- Rb2Se2 [No. 189], holes: r2SCAN with spin–orbit coupling (remark: The undoped crystal's own electrons and holes change the coefficient by 10 μV/K or more up to 10¹⁹ per cm³ at 900 K, and the second set's often at heavier doping and lower temperature too. Those values hang on the gap, and on giving electrons and holes the same relaxation time. r2SCAN usually makes a gap too narrow. HSE06 gives these bands a gap of 1.74 eV) Seebeck coefficient at 900 K (doping 1e+18 per cm³) 107 μV/K, Seebeck coefficient at 900 K (doping 1e+19 per cm³) 581 μV/K, Seebeck coefficient at 900 K (doping 1e+20 per cm³) 397 μV/K, Seebeck coefficient at 900 K (doping 1e+21 per cm³) 205 μV/K
- lithium niobite [No. 160], electrons: r2SCAN with spin–orbit coupling Seebeck coefficient at 900 K (doping 1e+18 per cm³) -862 μV/K, Seebeck coefficient at 900 K (doping 1e+19 per cm³) -663 μV/K, Seebeck coefficient at 900 K (doping 1e+20 per cm³) -465 μV/K, Seebeck coefficient at 900 K (doping 1e+21 per cm³) -268 μV/K
- Ba2Cu2TeSF2 [No. 99], electrons: HSE06 with spin–orbit coupling Seebeck coefficient at 900 K (doping 1e+18 per cm³) -568 μV/K, Seebeck coefficient at 900 K (doping 1e+19 per cm³) -372 μV/K, Seebeck coefficient at 900 K (doping 1e+20 per cm³) -196 μV/K, Seebeck coefficient at 900 K (doping 1e+21 per cm³) -103 μV/K
- Sc2S3 [C2/c], electrons: r2SCAN with spin–orbit coupling Seebeck coefficient at 900 K (doping 1e+18 per cm³) -668 μV/K, Seebeck coefficient at 900 K (doping 1e+19 per cm³) -471 μV/K, Seebeck coefficient at 900 K (doping 1e+20 per cm³) -281 μV/K, Seebeck coefficient at 900 K (doping 1e+21 per cm³) -115 μV/K
- GeSiS3 [No. 14], holes: HSE06 with spin–orbit coupling Seebeck coefficient at 900 K (doping 1e+18 per cm³) 749 μV/K, Seebeck coefficient at 900 K (doping 1e+19 per cm³) 550 μV/K, Seebeck coefficient at 900 K (doping 1e+20 per cm³) 352 μV/K, Seebeck coefficient at 900 K (doping 1e+21 per cm³) 151 μV/K
- SiAs2Te4 [R-3m], electrons: r2SCAN with spin–orbit coupling (remark: The undoped crystal's own electrons and holes change the coefficient by 10 μV/K or more up to 10²⁰ per cm³ at 300 K, up to 10²⁰ at 600 K and up to 10²¹ at 900 K, and the second set's often at heavier doping and lower temperature too. Those values hang on the overlap, and on giving electrons and holes the same relaxation time. r2SCAN can close a real gap. HSE06 gives these bands a gap of 0.02 eV) Seebeck coefficient at 900 K (doping 1e+18 per cm³) -22 μV/K, Seebeck coefficient at 900 K (doping 1e+19 per cm³) -26 μV/K, Seebeck coefficient at 900 K (doping 1e+20 per cm³) -61 μV/K, Seebeck coefficient at 900 K (doping 1e+21 per cm³) -130 μV/K
- CuAl(SO4)2 [No. 12], holes: HSE06 with spin–orbit coupling (remark: The holes are so heavy that they may hop rather than move in bands, which the calculation assumes) Seebeck coefficient at 900 K (doping 1e+18 per cm³) 819 μV/K, Seebeck coefficient at 900 K (doping 1e+19 per cm³) 621 μV/K, Seebeck coefficient at 900 K (doping 1e+20 per cm³) 422 μV/K, Seebeck coefficient at 900 K (doping 1e+21 per cm³) 218 μV/K
- TeSO4 [No. 46], holes: HSE06 with spin–orbit coupling Seebeck coefficient at 900 K (doping 1e+18 per cm³) 806 μV/K, Seebeck coefficient at 900 K (doping 1e+19 per cm³) 608 μV/K, Seebeck coefficient at 900 K (doping 1e+20 per cm³) 409 μV/K, Seebeck coefficient at 900 K (doping 1e+21 per cm³) 208 μV/K